Calculations on the band of the bend of H bonded to two Si (one mode per cell) at the reacting site after the step SiH2Cl* → SiH* + HCl(g) (at two bonded surface atoms (Ge-SiH2Cl and Ge-H)) on otherwise H-covered Si(110) (1.3 nm² cell) with DFT (PBEsol) (remark: not checked against measurements; the product may have lower forms; rough, from few k-points) yield an IR intensity per cell summed over both in-plane directions of 850 km/mol. Calculations on the band of the bend of OH bonded to Mo (one mode per cell) at the reacting site after the step O-MoCl4* + H2O + H2O → O-MoCl3(OH)* + HCl + H2O (earlier: MoCl5 binds at O-H and loses Cl as HCl) on alpha-cristobalite SiO₂ (101) surface carrying 4.9 × 10¹⁴ single silanols/cm² (1.6 nm² per periodic cell) with DFT (PBEsol) (remark: not checked against measurements; the product may have lower forms) yield an infrared intensity per cell for polarization perpendicular to the surface of 15 km/mol.